First-principles data

gas-phase formation of Ga(C2H5)2I and C2H6 from Ga(C2H5)3 and HI by protonolysis | transition-state theory with Eckart tunneling on ωB97M-V//ωB97X-D3(BJ) (remark: this method missed its lab check on rates) | log10 of the reaction efficiency k/k_coll at 100 °C in the high-pressure limit: -5.9 | log10 of the reaction efficiency k/k_coll at 200 °C in the high-pressure limit: -5.6 | log10 of the reaction efficiency k/k_coll at 300 °C in the high-pressure limit: -5.3 | log10 of the reaction efficiency k/k_coll at 400 °C in the high-pressure limit: -5.1
amorphous SiO2 surface with an OH density of 4.1 nm⁻², reaction [C4H12NSi]* + Mo(C6H6)2 → [C4H12NSi]Mo(C6H6)* + C6H6 at a full inhibitor layer of bis(dimethylamino)dimethylsilane (bound by SiMe2(NMe2)2 + H* → SiC4H12N* + C2H7N; 2.1 per nm²), 1.45 nm² surface unit cell, gas-phase pressure of 10 Pa | transition-state theory on rev-vdW-DF2//r2SCAN+rVV10 (remark: not checked against measurements; a structure isn't fully relaxed; from a constrained structure, not a true saddle; one patch of a glass that a learned potential made; the slab has a lower form; with estimated vibrations) | lg of the reactive collision probability at the surface at 250 °C: -19.8
the gas-phase oxidative addition Ru(tmm)(CO)2 + HI → RuH(tmm)I(CO)2, tmm: trimethylenemethane | transition-state theory with Eckart tunneling on ωB97M-V//ωB97X-D3(BJ) (remark: this method missed its lab check on rates; in ωB97M-V at 300 °C it's limited by the product's own Gibbs energy, so only an upper bound; a species has a lower, rearranged form; needs a change of spin, so may be far slower; overstated, as the saddle lies below the reactants; may be far slower at low pressure; a species is a high-lying triplet, not what would really form) | base-10 logarithm of the high-pressure-limit probability of reaction per collision on the singlet potential energy surface at 100 °C: -7.6 | base-10 logarithm of the high-pressure-limit probability of reaction per collision on the singlet potential energy surface at 200 °C: -6.5 | base-10 logarithm of the high-pressure-limit probability of reaction per collision on the singlet potential energy surface at 300 °C: -5.7 | base-10 logarithm of the high-pressure-limit probability of reaction per collision on the singlet potential energy surface at 400 °C: -5.2
the gas-phase ligand exchange Pt(CH2CHCH2)2 + Al(CH3)3 → Pt(CH2CHCH2)(CH3) + Al(CH2CHCH2)(CH3)2 | transition-state theory with Eckart tunneling on ωB97M-V//ωB97X-D3(BJ) (remark: not checked against measurements; in ωB97M-V at 300 °C it's limited by the products' separation, so only an upper bound) | log10 of the reaction efficiency k/k_coll at 100 °C in the high-pressure limit: -14.7 | log10 of the reaction efficiency k/k_coll at 200 °C in the high-pressure limit: -11.2 | log10 of the reaction efficiency k/k_coll at 300 °C in the high-pressure limit: -9.1 | log10 of the reaction efficiency k/k_coll at 400 °C in the high-pressure limit: -8.3
oxidative addition reaction Co(CH2CHCH2)(CO)2 + SiH4 → CoH(CH2CHCH2)(SiH3)(CO)2 in the gas phase | transition-state theory with Eckart tunneling on ωB97M-V//ωB97X-D3(BJ) (remark: this method missed its lab check on rates; part of the path wasn't followed, so the barrier may be higher; overstated, as the saddle lies below the reactants; may be far slower at low pressure) | log10 of the reaction efficiency k/k_coll at 100 °C in the high-pressure limit: -3.7 | log10 of the reaction efficiency k/k_coll at 200 °C in the high-pressure limit: -3.9 | log10 of the reaction efficiency k/k_coll at 300 °C in the high-pressure limit: -4.0 | log10 of the reaction efficiency k/k_coll at 400 °C in the high-pressure limit: -4.0
gas-phase reaction Ru(C2H5)Cp(CO)2 + cyclo[NHSiH2NHSiH2] → Ru(NHSiH2NHSiH2CH2CH3)Cp(CO)2, second reactant: a molecular model of a silazane ring of two Si; surface modeled: silicon nitride | transition-state theory with Eckart tunneling on ωB97M-V//ωB97X-D3(BJ) (remark: not checked against measurements; a structure keeps a stray imaginary mode) | log10 of the reaction efficiency k/k_coll at 100 °C in the high-pressure limit: -36.6 | log10 of the reaction efficiency k/k_coll at 200 °C in the high-pressure limit: -30.2 | log10 of the reaction efficiency k/k_coll at 300 °C in the high-pressure limit: -26.1 | log10 of the reaction efficiency k/k_coll at 400 °C in the high-pressure limit: -23.2
gas-phase ligand-exchange reaction Zn(CH3)2 + SiH2Cl2 → Zn(CH3)Cl + SiH2ClCH3 | transition-state theory with Eckart tunneling on ωB97M-V//ωB97X-D3(BJ) (remark: not checked against measurements) | log10 of the reaction efficiency k/k_coll at 100 °C in the high-pressure limit: -18.8 | log10 of the reaction efficiency k/k_coll at 200 °C in the high-pressure limit: -15.9 | log10 of the reaction efficiency k/k_coll at 300 °C in the high-pressure limit: -13.9 | log10 of the reaction efficiency k/k_coll at 400 °C in the high-pressure limit: -12.6
the gas-phase addition MoO2Br2 + SiH4 → Mo(SiH3O)(OH)Br2 | transition-state theory with Eckart tunneling on ωB97M-V//ωB97X-D3(BJ) (remark: not checked against measurements; needs a change of spin, so may be far slower; may be far slower at low pressure; a path in another spin may be far faster) | base-10 logarithm of the high-pressure-limit probability of reaction per collision on the singlet potential energy surface at 100 °C: -29.2 | base-10 logarithm of the high-pressure-limit probability of reaction per collision on the singlet potential energy surface at 200 °C: -24.1 | base-10 logarithm of the high-pressure-limit probability of reaction per collision on the singlet potential energy surface at 300 °C: -20.7 | base-10 logarithm of the high-pressure-limit probability of reaction per collision on the singlet potential energy surface at 400 °C: -18.3